Computed values

We ran MACE-MPA-0 (machine-learned potential) on a neutral Ni vacancy in Hf<sub>2</sub>ZrNi<sub>4</sub>Sb<sub>4</sub> (space group I-42m) (33 atoms per supercell, pure elements as reference) and found that its E<sub>f</sub> is 1.37 eV.
When Ba3Pb2Nb4O15 (space group P3m1) is calculated with hybrid DFT (HSE06), the lattice constant a is 5.752 angstrom, the unit-cell edge length c is 11.70 angstrom, the ρ<sub>calc</sub> is 7.124 g cm⁻³, the mean distance to the closest neighbouring atom is 2.061 angstrom and the average nearest-neighbor distance around Ba (CN = 12) is 2.882 angstrom.
We ran DFT (r2SCAN) on Rh<sub>3</sub>Cu (11-20) (space group R-3m) (film thickness 13.3 Å) and found that its mean distance to the closest neighbouring atom is 2.578 angstrom, its slab thickness between the outermost nuclei is 11.84 angstrom and its shortest interatomic distance is 2.500 angstrom.
We ran PET-OMat-S (machine-learned potential) on Li substituting for Pd in kotulskite (PdTe) (space group P63/mmc) (1 in 16) and found that its ΔE<sub>sub</sub> is -0.74 eV.
When HfPdAu<sub>2</sub> (001) (space group Pmmn) (film thickness 10.0 Å) is calculated with HISS (remark: doubtful: it includes the strain energy of another functional's geometry), the surface energy is 1.51 J/m².
When TiCuAl<sub>2</sub> (11-20) (space group R-3m) (film thickness 5.6 Å) is calculated with PET-OMAD-S (machine-learned potential), the surface energy is 1.41 J/m².
When Cs<sub>2</sub>TaI<sub>6</sub> (space group Fm-3m) is calculated with TPSS, the electronic DOS in a window of about ±0.4 eV centered on the Fermi energy is 0.770 states/eV per atom.
When Mn substituting for Pt in PtZn3 (space group Pm-3m) (1 in 8) is calculated with HISS, the electronic DOS in a window of about ±0.4 eV centered on the Fermi energy is 0.212 states/eV per atom, the spin polarization P close to the Fermi level is 8.60 %, the net spin magnetic moment per cell is 3.816 Bohr magnetons and the largest local spin magnetic moment μ<sub>spin</sub> is 4.328 Bohr magnetons.